First-principles data

## Rb2Mn2C12O12·2H2O (#14)
r2SCAN+rVV10 shifted to the HSE06 gap results
onset of direct absorption at 10 per μm: 3.46 eV

## FeIO3Sr2 (#129)
r2SCAN with spin–orbit coupling results
orbital moments (spins along c, Fe): 0.017 μB
orbital moments (spins along [110], Fe): 0.018 μB

## CoPY (#187)
r2SCAN with spin–orbit coupling results
magnetic anisotropy constant: 0.071 MJ/m³
magnetic anisotropy energy: 0.023 meV per magnetic atom

## BiIrNiO6 (#102)
r2SCAN+U results
field gradient Vzz (Ir): 19.5 ×10²¹ V/m²
field gradient's asymmetry (Ir): 0.22
quadrupole coupling size (Ir): 385 MHz
highest NQR line (Ir): 194 MHz

## HfZr2Pt2 (P4/mbm)
r2SCAN results
field gradient Vzz (Pt): 39.9 ×10²¹ V/m²
field gradient's asymmetry (Pt): 0.11

## CoCrN2 (#160)
r2SCAN with spin–orbit coupling results
orbital moments (spins along c, Co): 0.049 μB

## TaCoIrZn (F-43m)
r2SCAN results
Curie Weiss temperature: 209 K

## Fe2La2NP2 (#12)
r2SCAN with spin–orbit coupling results
orbital moments (spins along [1 0.43 0.09], Fe): 0.068 μB
orbital moments (spins along [0.02 1 0.24], Fe): 0.062 μB

## MnMoPt2 (#123)
r2SCAN with spin–orbit coupling results
orbital moments (spins along c, Mo): 0.011 μB
orbital moments (spins along c, Mn): 0.026 μB
orbital moments (spins along a, Mo): 0.022 μB
orbital moments (spins along a, Mn): 0.033 μB

## RhAu6Zn12 (R-3m)
r2SCAN results
field gradient Vzz (Au): -22.5 ×10²¹ V/m²
field gradient's asymmetry (Au): 0.58
quadrupole coupling size (Au): 297 MHz
highest NQR line (Au): 157 MHz

## Bi2IrO8Sc (#65)
r2SCAN results
Curie Weiss temperature: -2.0 K

## Ba3Ir4Si16 (#139), recoil-free γ-ray resonance absorption by iridium-193
r2SCAN results
quadrupole splitting (Ir): -1.51 mm/s
field gradient Vzz (Ir): -9.60 ×10²¹ V/m²
field gradient's asymmetry (Ir): 0.34